Computed values

DFT (PBEsol) gives the point defect Nb_{La} in rhombohedral lanthanum copper oxide LaCuO3 in R-3c (1 in 8) an a-axis length of 5.442 Å, a cell length c of 13.36 Å, a mean dopant-site bond length (CN = 9) of 2.324 Å and a change in cell volume per atom of 0.717 %.
HSE06 hybrid DFT predicts that Ti4Au4Al3In in Imm2 (remark: doubtful: the average over energy may be far from the value at the Fermi level itself, and can even change the other way) has a DOS within ~0.4 eV of E_F of 0.526 states/eV per atom.